As on C's site next to O on C's site in C in Fd-3m (charge +1, Cs symmetry) was studied in PBEsol at r²SCAN's lattice, where its mean distance from O to 2 C neighbours (for the defect's O) equals 1.413 Å.